Calculated properties

Within DFT-HSE06, Ca2CoBiO6 in C2/m is found to have a calculated band gap of 2.10 eV.